DFT results

atomic O adsorbed on Ir(111) precovered with 11.6 F per nm², 1.03 nm² cell / rev-vdW-DF2 / shortest bond from adsorbate O to surface Ir: 2.05 Å